titanium iron rhodium antimonide Ti2FeRhSb2 (space group R3m) by r²SCAN + spin-orbit coupling → orbital moments (spins along c, Fe) 0.056 μB, orbital moments (spins along a, Fe) 0.053 μB